Computed values

formula & symmetry & system & functional & remark & result \\
\hline
4H-SiC & P63mc & interstitial H next to interstitial H, in its lowest form at each charge & hybrid DFT (HSE06) & the pair may not be bound; not checked against measurements & formation enthalpy change ΔH$_{f}$ of the defect (q = +2, E$_{F}$ = E$_{VBM}$) at -1.5% hydrostatic volumetric strain 138 meV; formation enthalpy change ΔH$_{f}$ of the defect (q = +2, E$_{F}$ = E$_{VBM}$) at +1.5% hydrostatic volumetric strain -136 meV; formation energy at -2% (001) biaxial strain relative to the unstrained crystal, charge state +2, Fermi level at the valence band maximum 521 meV; formation energy at +2% (001) biaxial strain relative to the unstrained crystal, charge state +2, Fermi level at the valence band maximum -144 meV; change in defect formation energy at -1% strain under uniaxial stress along [100] for charge state +2, most favorable orientation, Fermi level at the VBM 201 meV; change in defect formation energy at +1% strain under uniaxial stress along [100] for charge state +2, most favorable orientation, Fermi level at the VBM 0 meV \\
amorphous phase of Al$_{2}$SiO$_{5}$ & - & reaction Si-O + H2O → Si-OH + H-O of one molecule with one Si-O bond, at one 1.66 Å bond picked as typical, with the attacked Si bonded to 4 O, and the leaving O to 1 Si and 2 Al at angles of 106° and 116° to the bond, in the product & r2SCAN+rVV10 & a learned potential made the glass; other bonds change too; the attacked bond doesn't fully break & Si···O separation of the attacked centre and the leaving atom 1.72 Å; distance of the molecule's oxygen atom from the attacked silicon atom 1.83 Å; distance between the O of the molecule and the transferred H 2.36 Å; distance between the leaving O and the transferred H 0.99 Å \\
InAs & No. 216 & 1/2[1$\bar{1}$0](111) slip, shuffle-type slip plane & DFT (r2SCAN) & not checked against measurements & unstable stacking energy, atoms relaxed only perpendicular to the fault plane 869 mJ/m²; position of the unstable stacking fault as a fraction of the slip vector (normal relaxation only) 0.5; theoretical shear strength from the maximum slope of the γ-surface slip path, with relaxation only perpendicular to the slip plane 6.76 GPa \\
gaseous W(SiMe3)F5⁺ & - & doublet, rearranged, cation of: pentafluoro(trimethylsilyl)tungsten & ωB97X-D3(BJ) & - & q$_{Hirshfeld}$(W) 1.06 e; minimum Hirshfeld atomic charge q(F) -0.12 e; most positive fluorine Hirshfeld atomic charge -0.10 e; Hirshfeld ρ$_{s}$(W) 0.78; minimum stockholder (Hirshfeld) spin population at an individual F atom 0.01; maximum Hirshfeld atomic spin population for F 0.07 \\
gas-phase reaction SnH3(NEtMe) → SnH3(NHMe) + C2H4 & - & - & transition-state theory on ωB97M-V//PBE0-D3(BJ) & not checked against measurements & log10 k∞ (s⁻¹) at 200 °C -15.8; log10 k∞ (s⁻¹) at 300 °C -10.7; log10 k∞ (s⁻¹) at 400 °C -7.1 \\
Mo$_{3}$Al & No. 223 & random substitution of molybdenum by aluminum, concentration 8% on the molybdenum sublattice, 6.2 per 100 sites overall, frozen ions, orientationally averaged & LDA + Kubo-Greenwood on PBEsol geometries & not checked against measurements & residual resistivity ρ$_{0}$ 128 μΩ-cm; ratio of residual resistivity ρ$_{0}$ to defect content 20 μΩ cm per % of sites \\
gaseous GeCl3(NEtMe) & - & name: trichloro(ethylmethylamino)germane & ωB97M-V without VV10//ωB97X-D3(BJ) & - & dipole moment 2.80 D \\
PtSi & No. 62 & isolated 0.56 nm thick (100) slab, 8 atomic planes, both surfaces ending in Si 0.96 Å above the adjacent Pt plane as cut & DFT (r2SCAN) & not checked against measurements & excess energy with respect to bulk at 0 K 0.535 eV atom⁻¹; excess energy normalized by the nominal surface area at 0 K 1.59 J m⁻² \\
InN & No. 186 & 1/3[$\bar{1}$2$\bar{1}$0](10$\bar{1}$0) slip, 2.01 Å between the planes across the cut, 3% out-of-plane compressive strain, constant-stress enthalpy including the work done against the normal load & PBEsol on r2SCAN geometries & not checked against measurements & unstable stacking energy, atoms relaxed only perpendicular to the fault plane 1484 mJ/m² \\
monoclinic P21/c HfO$_{2}$ co-doped with Sc (12.5%) and Ta (12.5%) on the cation sublattice & - & fully relaxed Hf$_{24}$Sc$_{4}$Ta$_{4}$O$_{64}$ supercell, one special quasi-random structure & r2SCAN+rVV10 & - & calculated density 9.535 g cm⁻³; effective polar vibrational mode frequency 346 cm-1 \\
bare a-InGaZnO$_{4}$ & - & Si atom (in C6H18N3Si; bonded to 3 N, and to O of the surface) of reacted SiH(NMe2)3 (split into C6H18N3Si (on O and Zn) and H (on Ga)), adsorbate coverage of 0.86 per nm² & r2SCAN+rVV10 & one small patch, and a learned potential made the glass; other products may be lower & shortest Si-N bond distance 1.71 Å; largest bonded Si–N distance 1.86 Å; length of the Si-O bond to the substrate 1.60 Å; height h above the top non-H atom of the adsorbate-free slab 1.3 Å \\
amorphous Si3N4 with 4.3 NH2 and 4.3 NH per nm² & - & reaction Mo(CO)6 → Mo(CO)5* + CO at a full inhibitor layer of benzenethiol (bound by PhSH + NH2* → C6H5S* + NH3; 3.4 per nm²), less one molecule per cell,, 1.16 nm² cell & ωB97M-V//r2SCAN+rVV10 & not checked against measurements; its edge-sharing tetrahedra may be unusually reactive; one patch of a glass that a learned potential made; the slab has a lower form & ΔE$_{r}$ for forming the adsorbed products from the non-interacting reactants 0.02 eV; reaction energy to the fully separated products, referenced to the separated reactants 0.13 eV \\
a rearranged form of amorphous SiO2 with OH, after replacing 4.1 OH per nm² by Cl & - & 1.45 nm² cell & r2SCAN+rVV10 & a rebuilt layer, which a real surface needn't reach; one patch of a glass that a learned potential made & mean QTAIM (Bader) atomic charge in the starting surface, surface Si subsequently bonded to 1 added Cl 3.35 e; final-state mean Bader charge of surface silicon bonded to 1 added Cl 3.30 e; pre-modification average Si–O back-bond distance (bonds that remain unbroken) at surface Si sites that bind 1 added Cl 1.627 Å; mean interatomic distance along intact Si–O back bonds in the modified surface, for surface Si binding 1 added Cl 1.618 Å \\
freestanding ZrO$_{2}$ membrane with (001) faces and 4 cation layers, derived from the tetragonal P42/nmc polymorph & - & orientation given for a 3.6 × 3.6 × 5.2 Å bulk cell, uncapped film at its equilibrium in-plane lattice constants, areas referred to the as-cut film & r2SCAN+rVV10 & not checked against measurements; the film left that phase as it relaxed, and what it became depends on the search & average cation Bader charge in cation layer 1 from the surface (averaged over both surfaces) 2.62 e; average cation Bader charge in cation layer 2 from the surface (averaged over both surfaces) 2.66 e \\
HfCl$_{4}$ adsorbate on Si(111) with a complete Si–OH termination layer & - & undissociated, 0.87 molecules/nm² & r2SCAN+rVV10 & an idealized termination & substrate deformation energy E$_{def}$,sub 1.42 eV; molecular deformation energy on adsorption 1.56 eV; ΔE$_{int}$ of the deformed adsorbate and slab -4.12 eV; E$_{c}$^nl contribution to E$_{ads}$ -0.50 eV; zero-point energy change upon adsorption (ΔZPE) 0.02 eV; highest harmonic vibrational frequency of the adsorbate 372 cm-1 \\
polar orthorhombic ZrO$_{2}$ (space group Pca2_1) with 12.5% of the cations replaced by In and 12.5% by Nb & - & σ = 0, Zr$_{24}$In$_{4}$Nb$_{4}$O$_{64}$ SQS (one configuration), lowest path found for P reversal of 32 f.u., no constraint on the path & DFT (LDA) & not checked against measurements & barrier height for polarization switching 28.2 meV per formula unit \\
gas-phase reaction ZrMe → Zr + Me & - & - & r2SCAN-D4//PBE0-D3(BJ) & not checked against measurements; a ground state's spin is unsure; spin-orbit coupling is treated only roughly & BDE_298 253.9 kJ mol⁻¹ \\
Ca-substituted wurtzite ZnO (8.33% cation-site substitution) & - & (0001)-oriented film at +1% biaxial strain, single Zn$_{44}$Ca$_{4}$O$_{48}$ special quasirandom structure & r2SCAN+rVV10 & not checked against measurements & a lattice parameter 3.304 Å; c-axis lattice parameter 5.142 Å \\
the reaction SiCl2F* → SiClF* + Cl* on Si-terminated IrSi(011) (axes b < a < c) & - & - & RPBE//rev-vdW-DF2 & not checked against measurements & reaction energy E$_{rxn}$, non-interacting separate adsorbates -0.68 eV \\
the gas-phase dissociative electron attachment e⁻ + CdI2 → CdI + I⁻ & - & - & CCSD(T)//ωB97X-D3(BJ) & not checked against measurements & thermochemical threshold at 0 K -0.11 eV \\
one adsorbed Rh atom on an Ti(0001) substrate & - & - & r2SCAN+rVV10 & this method missed its lab check on barriers & ΔE$_{hop}$, easy direction 0.217 eV \\
*CHCHCHCHCCC + *O → *CCHCHCHCCC + *OH on Mo(110) & - & - & r2SCAN+rVV10//rev-vdW-DF2 & not checked against measurements & reaction energy E$_{rxn}$, non-interacting separate adsorbates 0.66 eV \\
Pt & Fm-3m & free-standing 1.13 nm thick (111) film, 5 atomic layers, 300 K, current along [10-1], by projection on atomic spheres & DFT (PBEsol) & - & layer-resolved ballistic conductance fraction (layer 1 from the top) 19.2 %; layer-resolved ballistic conductance fraction (layer 2 from the top) 20.8 %; layer-resolved ballistic conductance fraction (layer 3 from the top) 20.1 % \\
bare (0001) surface of α-Al$_{2}$O$_{3}$ & - & surface O atom (bonded to 3 Al, and to Al of the adsorbate; 0.1 Å below the adsorbate-free surface's top heavy atom; one of 3 alike) beside intact adsorbed AlMe2Cl, adsorbate coverage of 0.73 per nm² & PBEsol ΔSCF on r2SCAN+rVV10 geometries & its lab check passed, but had no case like this & O 1s binding energy (referenced to the vacuum level of the adsorbate-free surface, calibrated to one measured line) 536.38 eV; O 1s chemical shift referenced to the substrate's own O 1s line 0.92 eV \\
CuAl$_{2}$ & No. 140 & Co-for-Al substitution, chemical-potential range limited by precipitation of the pure elements or by vacancies forming spontaneously, without other compounds as competing phases & DFT (r2SCAN) & not checked against measurements & Co impurity formation energy in the Cu-rich limit, referenced to bulk Co 0.52 eV; Co impurity formation energy in the Al-rich limit, referenced to bulk Co 0.76 eV \\
gas-phase electron-impact dissociative ionization e + Pt(CO)$_{3}$(PH$_{3}$) → Pt(CO)$_{2}$(PH$_{3}$)⁺ + CO + 2e & - & - & ωB97M-V//ωB97X-D3(BJ) & not checked against measurements & thermochemical threshold at 0 K 8.30 eV \\
ferroelectric Pca2_1 HfO$_{2}$(001) film sandwiched between Ta-terminated TaC(111) electrodes under short-circuit conditions & - & monodomain film of 8 cation layers, rocksalt TaC electrodes strained to the film lattice, sharp interfaces, P relative to cubic fluorite & r2SCAN+rVV10 & not checked against measurements & P$_{z}$(mid-film structure) − P$_{z}$(cubic fluorite) at zero field 60.4 μC/cm2; dielectric displacement at the film centre 62.0 μC/cm2; strain normal to the interface at the film's mid-thickness, taking bulk with the same in-plane lattice as zero -0.3 %; average out-of-plane polar cation–anion displacement in the bulk 0.29 Å \\
amorphous Ga-Zn oxide (Ga:Zn = 2:1) & - & O atom (of a hydroxyl; neighbours Ga at 1.89 Å (which has 4 O), Ga at 1.89 Å (4 O); H at 1.048 Å; 1.05 Å from the defect) at interstitial H (charge +1; as a hydroxyl; nearest metals Ga at 2.2 Å, Ga at 2.3 Å, Ga at 2.6 Å, Ga at 2.8 Å and Ga at 3.4 Å) & LAK on r2SCAN geometries & such values missed their lab check; a learned potential made the glass & ¹⁷O quadrupolar coupling constant C_Q 6.13 MHz; η$_{Q}$ 0.14 \\
non-polar orthorhombic (Pbcn) HfO2 with Al on 12.5% of the cation sites and compensating vacancies on 3.12% of the O sites, with the dopants clustered on neighbouring sites & - & stress-free, Hf28Al4O62 cell & r2SCAN+rVV10 & - & Q$_{Bader}$(Al), mean 2.58 e; Q$_{Bader}$(Hf), mean 2.73 e; Q$_{Bader}$(O), mean -1.40 e \\
Ru(0001) slab with an ordered (2×2) overlayer of O adatoms in threefold hcp positions (¼ monolayer) & - & F atom (bonded to Mo, and to Ru of the surface; one of 3 alike) of intact adsorbed MoF6, adsorbate coverage of 0.99 per nm² & r2SCAN on r2SCAN+rVV10 geometries & partly dissociated, with a bond stretched by over 18% & ground-state Bader charge of F -0.66 e; q$_{Bader}$(F) with the core hole (hole charge included) -0.03 e; ΔN$_{Bader}$ of the adsorbate (core-hole state minus ground state, overestimates charge transfer) 0.58; initial-state F 1s CLS range over like atoms (max − min) 0.24 eV \\
amorphous HfO$_{2}$ surface with an F coverage of 6.7 nm⁻² & - & ligand transfer F* + HCOOH → HCOO* + HF, which hands HCOO to a top Hf atom (originally bonded to 5 F and 1 O), surface area of 1.19 nm² per cell & ωB97M-V//r2SCAN+rVV10 & not checked against measurements; one patch of a glass that a learned potential made; the surface is metastable, as it has a lower form & E$_{ads}$ of the reactant prior to reaction (more negative = stronger binding) -1.43 eV; energy of the separated products relative to the separated reactants -0.15 eV; reaction energy before product desorption, relative to the separated reactants -0.78 eV; desorption energy (E$_{des}$) of the gas-phase product 0.64 eV; net reaction energy including product desorption, relative to the separated reactants, for the lowest-energy surface form found -0.19 eV \\
dissociation of adsorbed Co(CH$_{3}$C(O)CHC(CH$_{2}$)O) into Co* and CH$_{3}$C(O)CHC(CH$_{2}$)O* on Co(0001) & - & - & optB88-vdW//rev-vdW-DF2 & the same calculation in rev-vdW-DF2 missed its lab check & activation barrier relative to the adsorbed reactant 0.62 eV \\